Simulation summary

PET-OMat-S (machine-learned potential) run on triclinic Cu2ZnSiS2Se2 (space group P1) finished: incompressibility = 71 GPa
SevenNet-l3i5 (machine-learned potential) run on cubic YTiBr6 (space group Fm-3m) finished: incompressibility = 31 GPa
r²SCAN run on tetragonal Ta2W2Ir (space group I4/mmm) finished: incompressibility = 282 GPa
PET-OMat-S (machine-learned potential) run on orthorhombic FePtNi3 (space group Imm2) finished: incompressibility = 199 GPa
PET-OMat-S (machine-learned potential) run on NdNb2Al4 (space group I4/mmm) finished: incompressibility = 101 GPa
r²SCAN run on tetragonal VRuCoAl (space group P4mm), with the lattice vectors of VRuCoGa finished: incompressibility = 207 GPa
MACE-MPA-0 (machine-learned potential) run on hexagonal PdCo3 (space group P-6m2) finished: incompressibility = 190 GPa
PBEsol run on orthorhombic CaB2Se4 (space group Cccm) finished: incompressibility = 44 GPa